Computed values

At the Boltzmann equation in PET-MAD (on a structure that the potential relaxed and DFT didn't) level, LiMgAs (F$\bar{4}$3m) (temperature: 300) shows an average phonon thermal conductivity at 300 K from Boltzmann transport with an ML potential of 12.20 W/m-K, a phonon thermal conductivity in the direction of highest conductivity at 300 K from Boltzmann transport calculations with an ML potential of 12.20 W/m-K, a smallest principal value of the MLIP-based BTE lattice thermal conductivity tensor at 300 K of 12.2 W/m-K, a ratio of maximum to minimum directional lattice thermal conductivity at 300 K from the Boltzmann transport equation with a machine learning interatomic potential of 1.00, an orientation-averaged phonon thermal conductivity at 300 K excluding phonon-isotope scattering (BTE with MLIP force constants) of 12.40 W/m-K and a phonon ⟨Γ/ω⟩ at 300 K (MLIP, BTE) of 1.3 %.
According to Boltzmann equation in PET-MAD (on a structure that the potential relaxed and DFT didn't), NaLiSe (P4/nmm) (temperature: 300) has an average phonon thermal conductivity at 300 K from Boltzmann transport with an ML potential of 2.90 W/m-K, a phonon thermal conductivity in the direction of highest conductivity at 300 K from Boltzmann transport calculations with an ML potential of 3.20 W/m-K, a smallest principal value of the MLIP-based BTE lattice thermal conductivity tensor at 300 K of 2.30 W/m-K, a ratio of maximum to minimum directional lattice thermal conductivity at 300 K from the Boltzmann transport equation with a machine learning interatomic potential of 1.38, an orientation-averaged phonon thermal conductivity at 300 K excluding phonon-isotope scattering (BTE with MLIP force constants) of 3.00 W/m-K and a phonon ⟨Γ/ω⟩ at 300 K (MLIP, BTE) of 3.0 %.